{"compound": "interstitial hydrogen near the interface between GeO2 and Ge(001)", "system": "3.7 Å from interface 1 in a-GeO2, bonded to 1 O for q = +1 and to 1 O for q = -1", "method": "HSE06", "remark": "one site in one model; the H stays a proton, with its electrons on the stack's own atoms; this method missed its lab check", "one third of the trace of the 73Ge hyperfine tensor A, atom with the most spin, charge state 0 [MHz]": -910.9}